DFT results

silver cobalt palladium fluoride (Ag2CoPdF6) (P-1)
functional: r2SCAN+U
elastic stiffness C44: 17.8 GPa
elastic stiffness C55: 28.7 GPa
elastic stiffness C66: 21.0 GPa
elastic stiffness C14: -9.8 GPa
elastic stiffness C15: -24.2 GPa
elastic stiffness C16: 10.3 GPa

lithium strontium neptunium selenide (Li2SrNpSe4) (P2/m)
functional: r2SCAN meta-GGA
E_hull: 44 meV per atom
E_coh: 4.15 eV atom⁻¹
mass density: 5.42 g/cc
E_form (SOC): -1.715 eV atom⁻¹

intermetallic Ca5Pt2Sn (I4/mcm)
functional: r2SCAN meta-GGA
compression modulus: 43 GPa

thallium sulfide (Tl2S) (P31m)
functional: HSE06 hybrid DFT
calculated VBM–CBM gap: 1.35 eV
measured: Tl2S (R-3): band gap = 1.2 eV

intermetallic Hf3Zr2Pt3 (P6_3/mcm)
functional: r2SCAN meta-GGA
Bader partial charge averaged over Hf sites: 1.52 e
Bader partial charge averaged over Zr sites: 1.34 e
Bader partial charge averaged over Pt sites: -2.41 e

CsRbSn2Bi2 (P3m1)
functional: r2SCAN+rVV10
m_n* parallel to the (001) plane: 0.26 m_0
effective mass of electrons along the crystallographic c axis: 0.18 m_0

lanthanum nickel copper phosphide (LaNiCuP2) (I-4m2)
functional: r2SCAN meta-GGA
Bader partial charge averaged over La sites: 1.58 e
Bader partial charge averaged over Ni sites: 0.06 e
Bader partial charge averaged over Cu sites: 0.21 e
Bader partial charge averaged over P sites: -0.92 e

L12 Rh3Zr
functional: r2SCAN meta-GGA
shortest Zr–Rh bond length: 2.78 Å

Ag3RuCl2F6 (C2/m)
functional: r2SCAN meta-GGA
V_zz(Ru): -4.49 ×10²¹ V/m²
electric field gradient asymmetry η at the ruthenium nucleus: 0.07
magnitude of C_Q(Ru): 50.0 MHz
highest pure quadrupole resonance frequency of ruthenium: 15.0 MHz
V_zz(Cl): 8.61 ×10²¹ V/m²
electric field gradient asymmetry η at the chlorine nucleus: 0.88

calcium rhodium copper germanide (CaRhCuGe2) (I-4m2)
functional: r2SCAN meta-GGA
elastic stiffness C11: 154 GPa
elastic stiffness C12: 54.1 GPa
elastic stiffness C13: 79.2 GPa
elastic stiffness C33: 151 GPa
elastic stiffness C44: 48.1 GPa
elastic stiffness C66: 24.7 GPa

lithium plutonium fluoride (LiPuF6) (R-3)
functional: r2SCAN meta-GGA
formation enthalpy: -3.38 eV atom⁻¹

Cs5IO6 (C2/m)
functional: r2SCAN meta-GGA
hole mass m_h at 3 degrees from [101]: 2.8 m_0
hole mass m_h at 6 degrees from [10−1]: 12 m_0
hole mass along the b-axis: 19 m_0